First-principles data

crystal, symmetry, system, method, K0 [GPa]
PbGe7, Pmm2, -, PET-OMat-S (machine-learned potential), 50
WMoS4, P-6m2, -, PBE+D3(BJ), 64
LuIn3, Pm-3m, -, PBE, 55
Hg5SeTe4, Imm2, -, PET-OMat-S (machine-learned potential), 32
Mg2Cd4Se3Te3, P3m1, -, MACE-MPA-0+D3(BJ) (machine-learned potential), 41
VZn3, Pm-3m, -, WC, 134
Ga2InAlSb4, P3m1, -, PBE+D3, 47
ScYN2, P4/mmm, on the lattice of ScInN2, PBEsol, 248